- monoclinic Ca2MgSe3 in Cc: rMS-RPBEl me* 0.31 m_e
- Pb3Ge2Si in Imm2: DFT (PBEsol) bulk modulus B 43 GPa
- monoclinic Br2S2Zr in C2/m, (001) biaxial strain, ε = +2%: BEEF-vdW strain energy Es 4.818 meV per atom, average in-plane normal stress (+ tensile, − compressive) 1.367 GPa
- tetragonal Ni2Sc3Zn in P4/mmm: HSE06 hybrid DFT (remark: without LO-TO splitting) highest Γ-point phonon frequency 266 cm^-1
- rhombohedral BrH2La in R-3m: rVV10 me* 2.80 m_e
- monoclinic Cd4Mg2SSe4Te in C2/m, (001) biaxial strain, ε = -0.75%: r2SCAN meta-GGA (remark: without LO-TO splitting) highest Γ-point phonon frequency 233 cm^-1
- rhombohedral CuNiRu2 in R-3m: r2SCAN meta-GGA lowest zone-center optical phonon frequency (negative if imaginary) 87.88 cm^-1
- CsLuSe2 in P-3m1: DFT (PBEsol) lowest zone-center optical phonon frequency (negative if imaginary) 44.19 cm^-1, lattice thermal conductivity (κxx + κyy + κzz)/3 at 300 K 2.281 W m-1 K-1, 300 K lattice thermal conductivity (LTC) transverse to the c axis 2.649 W m-1 K-1, lattice thermal conductivity parallel to c (300 K) 1.546 W m-1 K-1, mean κ_lat of the monoisotopic crystal at T = 300 K 2.301 W m-1 K-1